Simulation summary

With VASP (PBEsol, Makov-Payne), we obtain for O<sub>3c</sub> vacancy with one Mg neighbor in ZrO<sub>2</sub> under Δμ(O) = −4.5 eV (remark: Fermi level 2 eV below the conduction edge) a formation energy of 1.88 eV.
Calculations on threefold F beside Al in polar HfO2 at Δμ(O) = −3.9 eV with VASP (PBEsol, Makov-Payne) (remark: Fermi level 2 eV below the conduction edge) yield a formation energy of -0.112 eV.